DFT results

* MnCoSi2 [P21], (1 0 -1) slab: r²SCAN work function 4.77 eV
* NaTcO3 [P21/m], (0 1 1) slab: r²SCAN work function 4.32 eV
* Sc8Si5 [I4/mcm]: r²SCAN (remark: the magnetic order is undecided) net magnetic moment 0.23 μB/atom
* CsSi [C2/c], (1 0 0) slab: HSE06, as a correction to r2SCAN+rVV10 ionisation energy by HSE06 2.36 eV, electron affinity by HSE06 0.24 eV
* CsNb16Si4Te16 [P4/m]: r2SCAN+rVV10 mean surface energy of the equilibrium shape 0.20 J/m², share of the equilibrium shape on its main form of face 63 %, flatness of the equilibrium shape 1, elongation of the equilibrium shape 8.29, sphericity of the equilibrium shape 0.62, formation energy of a 5 nm particle -0.684 eV per atom
* FeAl7(BAs4O16)(AsO4)5 [C2], neutral O vacancy, O-rich: r2SCAN+U formation energy 2.58 eV
* LiCdScS3 [R-3m]: r2SCAN+rVV10 volume 21.3 Å³/atom
* CrRe3C2 [P-6m2], no spin: r²SCAN formation energy -0.02 eV/atom